Relaxed structures from a DFT study of interstitial H in amorphous In-Al oxide (In:Al = 2:1)

They can include metastable forms and reference structures, such as a clean host or a free molecule. Learned potentials proposed many of the starting structures, and made any amorphous part.

A periodic cell (Al20HIn40O90, charge -1), relaxed in r2SCAN:
151
Lattice="12.4319 0 0 0 12.4319 0 0 0 12.4319" pbc="T T T"
O 7.541 7.166 0.142
Al 5.966 1.793 0.233
In 10.215 10.061 0.178
O 6.974 3.247 0.29
In 9.6 6.685 0.425
In 6.521 5.312 0.482
In 4.638 9.568 0.627
In 10.873 0.803 0.658
In 9.134 3.45 0.717
O 4.084 7.557 0.656
O 1.401 10.45 0.693
Al 2.537 11.786 0.92
O 11.381 2.83 1.043
O 4.561 1.855 1.317
Al 7.304 8.745 1.306
O 9.053 8.715 1.427
O 9.31 11.811 1.418
Al 7.557 11.927 1.43
In 2.581 2.718 1.631
O 8.384 5.211 1.727
O 4 11.169 1.675
O 2.021 0.705 1.816
O 5.099 5.299 1.96
In 0.448 6.47 1.993
O 10.831 6.66 2.129
O 11.283 9.92 2.146
Al 0.601 9.943 2.159
O 7.029 10.411 2.189
Al 4.343 6.904 2.289
O 6.898 0.81 2.417
O 6.262 7.768 2.378
O 11.541 0.541 2.644
O 1.028 8.357 2.7
In 4.863 0.282 2.759
O 9.397 3.018 2.828
O 2.614 6.309 2.794
Al 0.815 0.54 3.152
O 0.989 2.354 3.247
O 0.341 4.83 3.221
In 10.201 8.252 3.224
O 1.203 11.176 3.209
In 11.469 3.134 3.431
O 3.122 3.832 3.352
In 10.311 11.467 3.4
Al 8.601 4.793 3.475
O 3.996 8.259 3.467
In 5.137 4.093 3.772
In 8.014 1.802 3.854
Al 2.29 7.856 3.881
O 7.182 3.773 3.978
Al 6.649 7.344 4.037
Al 1.899 5.101 4.05
O 8.295 6.634 4.105
O 4.202 1.488 4.242
O 9.224 9.749 4.312
In 7.344 10.669 4.449
O 5.357 11.355 4.409
O 8.745 12.392 4.524
O 5.596 6.072 4.634
O 9.869 4.638 4.791
In 2.366 2.284 4.921
O 1.065 0.583 4.998
O 1.536 6.656 4.994
O 6.459 8.738 5.136
O 2.315 9.139 5.118
O 11.499 11.081 5.124
O 11.014 7.861 5.168
In 4.361 9.631 5.163
O 10.95 2.09 5.281
In 1.453 10.953 5.279
O 6.753 1.39 5.564
O 1.981 4.196 5.609
H 6.449 2.262 5.883
In 9.48 6.453 5.906
In 4.848 0.397 5.99
O 4.984 3.664 5.958
In 11.714 0.424 6.341
In 10.272 9.785 6.266
O 3.367 11.435 6.336
In 9.599 3.223 6.492
In 6.11 5.319 6.501
In 0.233 7.289 6.506
O 7.312 10.956 6.648
O 3.17 1.718 6.763
In 8.368 0.344 6.987
O 8.221 4.938 7.013
Al 2.378 4.974 7.106
O 8.91 8.314 7.141
O 3.651 6.21 7.166
O 4.602 9.037 7.238
O 0.69 11.27 7.19
In 6.85 8.87 7.328
O 10.897 6.243 7.425
Al 4.385 2.881 7.473
O 10.179 11.664 7.602
Al 3.341 7.847 7.703
O 1.69 8.42 7.687
O 11.632 8.941 7.718
O 5.402 1.443 7.84
O 0.922 5.6 7.762
In 2.192 0.233 7.944
O 0.355 1.399 7.909
O 6.384 6.73 8.029
O 10.959 3.685 8.08
O 3.143 3.901 8.306
Al 0.778 9.861 8.27
O 5.756 4.004 8.5
Al 11.867 5.167 8.57
In 10.278 7.745 8.838
Al 11.839 2.415 8.923
O 2.409 10.716 9.049
In 7.766 5.208 9.125
In 4.649 5.67 9.238
In 6.434 2.152 9.442
O 3.907 7.713 9.406
O 6.534 9.453 9.402
In 4.372 9.932 9.355
O 7.948 0.602 9.606
O 2.863 1.426 9.607
O 10.691 1.361 9.737
O 12.354 10.404 9.739
O 8.229 3.26 9.785
In 10.672 11.598 9.77
O 0.244 3.671 9.921
O 11.664 6.392 9.853
O 8.709 6.945 9.869
O 5.122 11.777 9.997
Al 9.093 1.813 10.316
In 2.396 3.408 10.278
Al 3.975 0.539 10.639
O 3.227 5.317 10.723
O 6.244 5.82 10.714
In 6.995 7.86 10.684
In 7.108 11.295 10.655
O 9.089 10.526 10.765
O 1.188 8.27 10.994
In 1.564 10.404 11.04
O 5.122 1.868 11.069
Al 12.243 7.263 11.246
In 2.971 7.323 11.32
O 3.581 9.507 11.303
O 2.832 12.183 11.698
O 10.84 8.151 11.81
O 11.406 11.689 11.861
O 9.263 1.69 12.037
In 12.183 4.1 12.033
O 10.173 4.855 11.951
O 6.556 9.494 12.203
O 1.726 3.26 12.275
O 6.717 0.097 12.418
O 0.476 6.066 12.394

A periodic cell (Al20HIn40O90, charge -1), relaxed in HSE06:
151
Lattice="12.4319 0 0 0 12.4319 0 0 0 12.4319" pbc="T T T"
Al 5.976 1.778 0.24
O 7.567 7.154 0.151
In 10.213 10.062 0.18
O 6.969 3.248 0.317
In 6.541 5.311 0.492
In 9.617 6.685 0.463
In 4.635 9.578 0.595
In 10.862 0.801 0.664
In 9.142 3.455 0.737
O 4.054 7.584 0.658
O 1.395 10.452 0.68
Al 2.531 11.786 0.902
O 11.387 2.816 1.045
O 4.553 1.815 1.302
Al 7.309 8.748 1.318
O 9.058 8.729 1.435
O 9.313 11.818 1.433
Al 7.563 11.921 1.434
In 2.593 2.696 1.626
O 8.393 5.205 1.743
O 3.993 11.161 1.659
O 1.976 0.705 1.769
O 5.109 5.333 1.953
In 0.443 6.472 2.008
O 10.838 6.694 2.159
Al 0.609 9.95 2.156
O 11.291 9.936 2.154
O 7.038 10.414 2.2
Al 4.333 6.922 2.279
O 6.882 0.809 2.399
O 6.267 7.777 2.388
O 11.54 0.548 2.647
O 1.037 8.361 2.69
In 4.867 0.254 2.753
O 9.402 3.011 2.844
O 2.609 6.308 2.793
Al 0.817 0.538 3.143
O 1.005 2.35 3.244
O 0.339 4.819 3.215
In 10.225 8.293 3.231
O 1.211 11.18 3.208
O 3.139 3.827 3.337
In 11.48 3.106 3.426
In 10.315 11.484 3.411
Al 8.59 4.792 3.491
O 4.005 8.233 3.493
In 7.982 1.809 3.831
In 5.132 4.159 3.772
Al 2.29 7.856 3.882
O 7.161 3.772 3.953
Al 1.898 5.099 4.039
Al 6.641 7.345 4.047
O 8.277 6.621 4.126
O 4.117 1.402 4.223
O 9.234 9.766 4.316
O 5.363 11.336 4.417
In 7.348 10.66 4.453
O 8.73 12.41 4.505
O 5.606 6.073 4.667
O 9.842 4.634 4.812
In 2.355 2.286 4.922
O 1.061 0.583 4.992
O 1.517 6.661 4.983
O 6.461 8.737 5.147
O 2.328 9.155 5.103
O 11.484 11.097 5.135
O 11.007 7.867 5.178
In 4.37 9.621 5.169
O 10.987 2.108 5.298
In 1.481 10.97 5.277
O 6.71 1.392 5.521
O 2.002 4.203 5.596
H 6.409 2.26 5.842
In 9.479 6.454 5.9
In 4.823 0.405 5.973
O 4.992 3.658 5.95
In 11.732 0.427 6.343
In 10.273 9.793 6.276
O 3.373 11.438 6.349
In 9.614 3.218 6.493
In 6.14 5.286 6.508
In 0.229 7.289 6.504
O 7.371 10.941 6.636
O 3.157 1.719 6.762
In 8.405 0.345 6.911
O 8.228 4.93 7.031
Al 2.374 4.974 7.105
O 8.913 8.309 7.134
O 3.631 6.215 7.181
O 4.603 9.035 7.24
O 0.706 11.272 7.177
In 6.859 8.861 7.332
O 10.899 6.239 7.413
Al 4.375 2.883 7.465
O 10.191 11.671 7.604
O 0.91 5.592 7.747
Al 3.331 7.853 7.703
O 1.678 8.425 7.672
O 11.622 8.943 7.729
O 5.396 1.452 7.825
O 0.347 1.38 7.935
In 2.195 0.235 7.957
O 6.376 6.714 8.013
O 10.964 3.681 8.086
O 3.129 3.894 8.299
Al 0.775 9.871 8.264
O 5.741 4.01 8.503
Al 11.862 5.168 8.565
In 10.275 7.726 8.815
Al 11.832 2.41 8.937
O 2.417 10.711 9.044
In 7.753 5.211 9.13
In 4.655 5.688 9.226
In 4.378 9.927 9.347
In 6.43 2.149 9.423
O 3.897 7.719 9.4
O 6.538 9.435 9.406
O 7.932 0.619 9.639
O 2.879 1.43 9.616
O 10.674 1.363 9.745
O 12.369 10.436 9.736
O 8.211 3.267 9.787
O 11.66 6.395 9.847
O 8.701 6.95 9.839
In 10.671 11.605 9.773
O 0.241 3.655 9.942
O 5.131 11.76 9.995
Al 9.079 1.824 10.328
In 2.394 3.413 10.276
Al 3.991 0.531 10.638
In 7.118 11.308 10.648
O 3.23 5.325 10.697
O 6.246 5.842 10.716
In 7.02 7.861 10.7
O 9.088 10.54 10.767
O 1.186 8.252 11.007
In 1.577 10.383 11.029
O 5.152 1.846 11.065
In 2.973 7.319 11.309
Al 12.232 7.253 11.255
O 3.582 9.497 11.283
O 2.844 12.162 11.681
O 10.84 8.145 11.831
O 11.373 11.692 11.868
O 9.27 1.715 12.047
O 10.189 4.861 11.998
In 12.192 4.092 12.052
O 6.554 9.474 12.217
O 1.749 3.284 12.281
O 6.73 0.08 12.419
O 0.451 6.061 12.415

A periodic cell (Al20In40O90), relaxed in r2SCAN:
150
Lattice="12.4319 0 0 0 12.4319 0 0 0 12.4319" pbc="T T T"
O 7.559 7.118 0.134
Al 5.967 1.785 0.201
O 6.967 3.245 0.231
In 10.196 10.031 0.174
In 9.614 6.655 0.392
In 6.503 5.302 0.493
In 10.796 0.764 0.642
In 9.077 3.408 0.687
O 4.13 7.551 0.662
In 4.638 9.586 0.673
O 1.404 10.542 0.707
O 11.331 2.828 0.957
Al 2.546 11.866 0.961
O 4.571 1.853 1.295
Al 7.308 8.699 1.293
O 9.06 8.673 1.417
O 9.291 11.757 1.385
Al 7.544 11.918 1.457
In 2.623 2.75 1.578
O 8.397 5.144 1.743
O 3.99 11.197 1.718
O 2.043 0.768 1.931
In 0.54 6.557 1.898
O 5.088 5.233 1.969
O 10.895 6.634 2.06
O 11.3 9.9 2.126
Al 0.616 9.992 2.156
O 7.004 10.369 2.166
Al 4.389 6.882 2.301
O 6.297 7.688 2.368
O 6.917 0.814 2.455
O 11.468 0.551 2.629
O 1.088 8.409 2.668
In 4.886 0.305 2.781
O 2.651 6.331 2.78
O 9.386 2.938 2.873
In 11.461 3.345 3.072
O 0.388 4.916 3.104
Al 0.719 0.594 3.183
In 10.274 8.216 3.169
O 1.13 11.236 3.237
O 0.836 2.401 3.301
O 3.067 3.807 3.328
O 4.039 8.287 3.445
In 10.31 11.408 3.383
Al 8.585 4.692 3.484
In 5.117 3.973 3.795
Al 2.336 7.898 3.866
Al 1.905 5.136 4.021
Al 6.657 7.26 4.029
In 7.941 1.709 4.072
O 7.187 3.7 4.055
O 8.288 6.502 4.125
O 4.359 1.631 4.248
O 9.242 9.63 4.279
In 7.347 10.547 4.399
O 5.409 11.387 4.426
O 8.709 12.235 4.431
O 5.573 6.004 4.584
O 9.992 4.581 4.743
In 2.349 2.303 4.896
O 0.93 0.648 5.041
O 1.569 6.695 4.967
O 11.064 7.824 5.132
O 6.452 8.651 5.114
O 2.343 9.2 5.088
In 4.39 9.671 5.168
O 11.441 11.08 5.161
In 1.51 11.029 5.277
O 1.911 4.219 5.576
In 9.502 6.505 5.859
In 5.011 0.511 5.998
O 7.015 1.294 5.951
O 4.807 3.742 5.97
In 10.261 9.706 6.243
O 9.919 1.532 6.294
O 3.428 11.549 6.275
In 11.66 0.279 6.519
In 9.677 3.525 6.549
In 6.054 5.291 6.475
In 0.27 7.287 6.495
O 7.389 10.726 6.608
O 3.125 1.758 6.716
In 8.387 0.085 6.961
O 8.224 4.956 6.984
Al 2.406 4.975 7.065
O 8.93 8.229 7.12
O 3.673 6.218 7.156
O 4.607 9.051 7.233
O 0.729 11.243 7.191
In 6.844 8.775 7.322
O 10.906 6.177 7.387
Al 4.331 2.887 7.464
O 0.965 5.623 7.749
Al 3.364 7.851 7.702
O 1.718 8.422 7.676
O 11.648 8.9 7.712
O 10.138 11.5 7.694
In 2.261 0.241 7.918
O 0.384 1.379 7.897
O 5.209 1.415 7.962
O 6.389 6.699 7.992
O 11.033 3.682 8.086
O 3.133 3.925 8.32
Al 0.803 9.842 8.278
O 5.778 4.015 8.472
Al 11.931 5.168 8.569
In 10.279 7.694 8.812
Al 11.88 2.384 8.923
In 7.725 5.206 9.122
O 2.446 10.728 9.051
In 4.627 5.651 9.235
In 6.436 2.142 9.383
O 3.925 7.71 9.408
O 6.545 9.43 9.396
In 4.397 9.924 9.369
O 7.972 0.574 9.453
O 2.821 1.424 9.628
O 8.273 3.217 9.623
O 10.715 1.322 9.697
O 12.391 10.393 9.745
O 11.693 6.396 9.83
In 10.681 11.54 9.811
O 0.263 3.673 9.903
O 8.7 6.925 9.853
O 5.138 11.768 10.019
Al 9.106 1.778 10.229
In 2.409 3.408 10.289
Al 3.984 0.55 10.622
O 3.231 5.317 10.747
O 6.232 5.812 10.701
In 6.989 7.849 10.693
In 7.109 11.284 10.657
O 9.068 10.52 10.786
O 5.143 1.872 11.036
O 1.219 8.3 11.029
In 1.606 10.44 11.055
Al 12.263 7.295 11.211
In 3.005 7.338 11.332
O 3.601 9.524 11.328
O 2.862 12.237 11.738
O 10.836 8.143 11.772
O 10.136 4.821 11.914
O 11.401 11.663 11.868
O 9.238 1.67 11.96
In 12.158 4.128 11.969
O 6.548 9.453 12.205
O 1.687 3.257 12.27
O 0.484 6.068 12.332
O 6.728 0.097 12.426
